DFT results

bare C54 TiSi2(001) surface, reaction Hf(OtBu)4 → Hf(OtBu)3* + OtBu* (Hf(OtBu)4 = tetrakis(tert-butoxo)hafnium), 1.57 nm² supercell / optB88-vdW//r²SCAN+rVV10 (remark: r2SCAN+rVV10 missed its lab check on barriers; the saddle may be that of another motion; the slab has a lower form) / barrier height measured from the adsorbed state 0.77 eV / E_TS relative to the separated reactants -2.76 eV
bare a-HfO2 slab, ligand transfer O* + TiF4 → O-TiF3* + F*, which hands F to a top Hf atom (originally bonded to 5 O), 1.19 nm² surface cell / ωB97M-V//r²SCAN+rVV10 (remark: not checked against measurements; a higher saddle may lie on the way; a ligand has nearly transferred in the adsorbed state; one patch of a glass that a learned potential made) / barrier height measured from the adsorbed state 1.03 eV
amorphous Si3N4 with 4.3 NH2 and 4.3 NH per nm², etch step (*N)3Si(NH2) + HF(g) → (*N)3SiF + NH3(g) (HF replacing NH2), at the Si that starts bonded to N at 1.72, N at 1.75, N at 1.77 and N at 1.77 Å, whose 1.72 Å bond breaks, 1.16 nm² cell / HSE06-D3(BJ)//r²SCAN+rVV10 (remark: r2SCAN+rVV10 missed its lab check on barriers; its edge-sharing tetrahedra may be unusually reactive; one patch of a glass that a learned potential made; one site of one small amorphous model; the surface is metastable, as it has a lower form) / barrier height ΔE‡ above the adsorbed pre-reaction complex 1.12 eV / TS energy relative to isolated reactants 0.17 eV / backward activation energy E_a,b (adsorbed products as reference) 1.52 eV
amorphous SiO2 with a surface OH concentration of 4.1 × 10¹⁴ cm⁻², etch step (*O)2SiF2 + HF(g) → (*O)SiF3 + *OH (HF breaking the Si-O back bond), initial bond lengths at one Si site: Si–F 1.58 and 1.58 Å, Si–O 1.59 and 1.61 Å, cell area 1.45 nm² / ωB97M-V//r²SCAN+rVV10 (remark: r2SCAN+rVV10 missed its lab check on barriers; one patch of a glass that a learned potential made; one site of one small amorphous model; the surface is metastable, as it has a lower form) / barrier height measured from the adsorbed state 0.87 eV / transition state energy with respect to the separated reactants 0.56 eV / E_b,rev 0.85 eV / effective activation energy E_a,eff (largest uphill climb from any state to a later one) 0.87 eV
otherwise clean Si(001)-2×1, reaction CH2* → CH* + H* (decomposition of an adsorbed fragment; the group's H moves to a surface Si atom that is two bonds from its site) bridging the two atoms of one dimer (Si and Si), 2.36 nm² cell / rev-vdW-DF2//r²SCAN+rVV10 (remark: r2SCAN+rVV10 missed its lab check on barriers) / ΔE‡ 2.17 eV / energy barrier of the reverse step 1.63 eV
Si0.5Ge0.5(100)-(2×1), with one H on each dimer atom, reaction Ge2H6 → GeH3* + GeH3* (opening one of the surface's Si-Ge bonds), 1.22 nm² cell / r²SCAN+rVV10 (remark: this method missed its lab check on barriers; a lower path may exist; one random arrangement of the alloy) / barrier height measured from the adsorbed state 2.44 eV / E_TS relative to the separated reactants 2.08 eV
hydroxylated bixbyite In2O3(111), OH_br density = 3.4 nm⁻² (br = bridging), reaction OH* + aniline → NHPh* + H2O (surface group's replacement), 1.78 nm² surface cell / RPBE//r²SCAN+rVV10 (remark: not checked against measurements; a higher saddle may lie on the way; the product isn't quite the equation's) / ΔE‡ (from the adsorbed state) 0.02 eV / E_TS relative to separated reactants 0.24 eV / energy barrier of the reverse surface reaction, from adsorbed products 0.00 eV / overall kinetic barrier for reaction and desorption (largest cumulative climb between any state and a later one) 0.84 eV
clean TiN(100), reaction [C5HF6O2]* + Ru(tmm)(CO)3 → [C5HF6O2]Ru(tmm)(CO)2* + CO (Ru(tmm)(CO)3 = tricarbonyl(trimethylenemethane)ruthenium) at a full inhibitor layer of hexafluoroacetylacetone (enol) (bound by Hhfac → C5HO2F6* + ½ H2; 2.8 per nm²), 1.78 nm² supercell / r²SCAN+rVV10 (remark: not checked against measurements; from a constrained structure, not a true saddle; its electronic state is in doubt) / barrier height measured from the adsorbed state 5.55 eV
bare platinum(111), reaction SiMe2(NMe2)2 → SiMe2(NMe2)* + NMe2* (SiMe2(NMe2)2 = bis(dimethylamino)dimethylsilane), 1.07 nm² supercell / r²SCAN+rVV10 (remark: this method missed its lab check on barriers; its electronic state is in doubt) / barrier height measured from the adsorbed state 1.01 eV / E_TS relative to the separated reactants -1.06 eV
otherwise H-covered 4H-SiC(11-20), reaction Br* + H* → HBr(g) (recombinative desorption) at two bonded surface atoms (Si-Br and C-H), 1.07 nm² cell / RPBE//r²SCAN+rVV10 (remark: r2SCAN+rVV10 missed its lab check on barriers; the saddle may be that of another motion) / ΔE‡ 3.35 eV / energy barrier of the reverse surface reaction, from adsorbed products 0.01 eV / overall kinetic barrier for reaction and desorption (largest cumulative climb between any state and a later one) 3.35 eV
borophosphosilicate glass (BPSG) with 3 B and 2 P atoms per 14 Si atoms (Si28B6P4O75 cell), reaction P-O + H2O → P-OH + H-O of one molecule with one P-O bond, at the bond giving the lowest saddle point located / PBE0-D3(BJ) on r²SCAN+rVV10 geometries (remark: barely checked against measurements; the glass is a bond-switching model; probably about 0.2 eV too low, to judge by coupled cluster on molecules; a higher saddle may lie on the way; the H passes by way of another atom; includes the molecule's move from another atom, where it may react more easily) / E_act with respect to the molecule's most favorable state next to the bond 1.34 eV
bare copper(111), reaction Si(nPr)(OMe)3 → C6H15O3Si* + H* (by C-H scission; Si(nPr)(OMe)3 = trimethoxy(propyl)silane), 1.48 nm² supercell / optB88-vdW//r²SCAN+rVV10 (remark: r2SCAN+rVV10 missed its lab check on barriers) / barrier height measured from the adsorbed state 1.56 eV / E_TS relative to the separated reactants 0.47 eV
a-Al2O3 with an OH site density of 7.2 sites/nm², reaction O-H* + APTES → O-Si(OEt)2(C3H8N)* + EtOH (APTES = (3-aminopropyl)triethoxysilane), 1.11 nm² supercell / r²SCAN+rVV10 (remark: this method missed its lab check on barriers; crowded by its periodic images; one patch of a glass that a learned potential made; the slab has a lower form) / barrier height measured from the adsorbed state 1.27 eV / E_TS relative to the separated reactants -1.04 eV
a-TiO2 with an OH site density of 4.1 sites/nm², reaction O-H* + MoCl5 → O-MoCl4* + HCl, 1.46 nm² supercell / optB88-vdW//r²SCAN+rVV10 (remark: r2SCAN+rVV10 missed its lab check on barriers; includes a surface proton's move; one patch of a glass that a learned potential made) / barrier height measured from the adsorbed state 0.49 eV
clean GaAs(001)-c(4×4)β surface, reaction Zn(C2H5)2(g) → ZnC2H5* + C2H5* (dissociative adsorption) at the two atoms of one dimer (bare As and bare As), the block's central dimer, A_cell = 1.28 nm² / r²SCAN+rVV10 (remark: this method missed its lab check on barriers; other bonds change too; the saddle covers only part of the step) / ΔE‡ (from the adsorbed state) 1.36 eV / E_TS relative to separated reactants 0.74 eV
H-covered Ge(001)-2×1, reaction Si3H8(g) + H* → SiH3* + Si2H6(g) (exchange with a surface group; the molecule's Si atom gives one of its own H atoms to the leaving group, and takes the surface's) at a surface Ge atom, 2.56 nm² cell / HSE06-D3(BJ)//r²SCAN+rVV10 (remark: not checked against measurements; a higher saddle may lie on the way) / ΔE‡ (from the adsorbed state) 1.92 eV / E_TS relative to separated reactants 1.23 eV / energy barrier of the reverse surface reaction, from adsorbed products 2.10 eV / overall kinetic barrier for reaction and desorption (largest cumulative climb between any state and a later one) 1.92 eV
five-coordinate site of ScF3(100), ligand transfer F* + SiCl2(CH3)2 → Cl* + SiFCl(CH3)2, which hands Cl to a top Sc atom (originally bonded to 5 F), 1.62 nm² surface cell / RPBE//r²SCAN+rVV10 (remark: r2SCAN+rVV10 missed its lab check on barriers) / barrier height measured from the adsorbed state 1.09 eV / transition state energy with respect to the separated reactants 1.14 eV / transition-state energy relative to the adsorbed products 1.20 eV / overall barrier height with desorption, max(E_j − E_i) for state j after state i 1.14 eV
H-covered Si0.75Ge0.25(001)-2×1, strained to the lattice of Si (−1.0%), reaction Si3H8(g) + H* → SiH3* + Si2H6(g) (exchange with a surface group; the molecule's Si atom gives one of its own H atoms to the leaving group, and takes the surface's) at a surface Si atom, 2.36 nm² cell / ωB97M-V//r²SCAN+rVV10 with a CCSD(T) cluster correction (remark: not checked against measurements; one random arrangement of the alloy) / ΔE‡ (from the adsorbed state) 2.12 eV / E_TS relative to separated reactants 1.53 eV / energy barrier of the reverse surface reaction, from adsorbed products 2.15 eV / overall kinetic barrier for reaction and desorption (largest cumulative climb between any state and a later one) 2.12 eV